First-principles data

Q: What does LDA give for tetragonal Zr3SnO8 [I-42m] (remark: doubtful: it includes the strain energy of another functional's geometry)?
A: The ΔEf is -3.35 eV per atom.

Q: What does rev-vdW-DF2 give for neutral interstitial sulfur in trigonal TaSn4S7Se3 [P3m1] (cell size N_atoms = 45)?
A: The density of electronic states g(E) within roughly 0.4 eV on either side of the Fermi level is 0.177 states/eV per atom.

Q: What does HISS give for tetragonal DyNi2P2 [I4/mmm]?
A: The density of electronic states g(E) within roughly 0.4 eV on either side of the Fermi level is 0.220 states/eV per atom, the spin polarization ratio near the Fermi energy is 1.77 % and the maximum local spin moment is 5.030 Bohr magnetons.

Task: estimate the r²SCAN result for a lead-on-aluminum substitution in orthorhombic ZnGa8Al2 [Cmmm] (substituted fraction x = 1/6) (remark: doubtful: the cells may differ in a second way, such as a distortion that only some of them made, so their differences needn't come from the stated change).
Answer: energy of substitution -0.37 eV

Q: What does HSE06+D3(BJ) give for a free-standing 2D crystal of monoclinic HfTeSe4 [P2/m] (4-layer)?
A: The me* is 0.16 m₀.

Q: What does r²SCAN give for rhombohedral Ir3Al4(0001) [R-3m] (film thickness 20.2 Å)?
A: The mean nearest-neighbour (NN) spacing is 2.511 Å, the film thickness (nucleus to nucleus) is 18.45 Å and the closest atom–atom distance is 2.475 Å.

Q: What does EAM (force field) give for orthorhombic MoPd5CuAg [Fmm2]?
A: The formation energy referenced to the I4/mmm phases of MoPd5Ag2 and MoPd5Cu2 is 6.673 meV/atom.

Q: What does HSE give for Mg2Cd4S4TeSe [Cm]?
A: The mean nearest-neighbour (NN) distance of tellurium for a coordination number of 4 is 2.749 Å and the mean nearest-neighbour (NN) distance of selenium for a coordination number of 4 is 2.619 Å.

Q: What does HSE give for MgHg2STe2 [Cm]?
A: The calculated widest DOS gap near the Fermi level EF is 0.846 eV and the calculated energy of the lowest unoccupied state relative to the highest occupied state is 0.846 eV.

Q: What does r²SCAN give for the (110) surface of Li8Pb3 [C2/m] (4.0 Å film)?
A: The calculated band gap is 0.00 eV.

Q: What does GGA-PBEsol give for neutral antisite hafnium on the cobalt sublattice in orthorhombic HfCoSi [Pnma] (24 atoms per supercell, pure elements as reference)?
A: The formation energy is 2.73 eV.

Q: What does r²SCAN give for triclinic TaWMo4P6 [P1]?
A: The density of electronic states g(E) within roughly 0.4 eV on either side of the Fermi level is 0.428 states/eV per atom.

Q: What does HSE give for orthorhombic ZrTiSi4 [Pmma]?
A: The density of electronic states g(E) within roughly 0.4 eV on either side of the Fermi level is 0.229 states/eV per atom.

Task: estimate the MS-B86bl result for cubic BaGa2O4 [Fd-3m].
Answer: mean atomic volume 13.7 A^3/atom

Task: estimate the HSE result for orthorhombic Mg2Hg3Te3SSe [C222_1].
Answer: calculated band gap 0.87 eV

Q: What does r²SCAN give for a (010) film of BaZnP (about 12 Å thick (on the ordered crystal's own axes))?
A: The ionization energy is 2.93 eV.

Q: What does GGA-PBEsol give for a (110) thin film of HgTl (approximately 11 Å thick, with Li on the outermost Hg sites)?
A: The mean nearest-neighbour (NN) spacing is 2.989 Å, the thickness t measured between outermost atomic centres is 7.442 Å and the distance from a substituent to the closest unsubstituted atom of the slab is 2.904 Å.

Q: What does r2SCAN+rVV10 give for tetragonal TaNi4P2 [P4_2/mnm] (remark: doubtful: it includes the strain energy of another functional's geometry)?
A: The ΔEf is -0.62 eV per atom.

Q: What does r²SCAN give for monoclinic RuRhTe4(001) [P2_1/c] (film thickness 12.8 Å)?
A: The density of electronic states g(E) within roughly 0.2 eV on either side of the Fermi level is 0.443 states/eV per atom.

Q: What does rev-vdW-DF2 give for rhombohedral Ti2Pt2GeSi [R3m]?
A: The calculated widest DOS gap near the Fermi level EF is 0.965 eV and the calculated energy of the lowest unoccupied state relative to the highest occupied state is 0.965 eV.

Task: estimate the HSE result for rhombohedral Sc4RhInGa2(11-20) [R-3m] (film thickness 7.1 Å).
Answer: work function φ 4.01 eV

Q: What does HSE give for a (010) film of Ru2Si (about 8 Å thick, with W for the outermost Ru)?
A: The calculated band gap is 0.00 eV.

Task: estimate the r2SCAN+D3(BJ)-ATM result for a neutral Hf-on-Cu antisite (11-fold site) in SrHfCu4Al2 [P-6m2] (32-atom cell, from the pure elements).
Answer: formation energy 1.85 eV

Task: estimate the r²SCAN result for orthorhombic TiW3N4 [Imm2].
Answer: unit cell dimension a 2.859 Å, lattice constant b 11.29 Å and cell length c 4.951 Å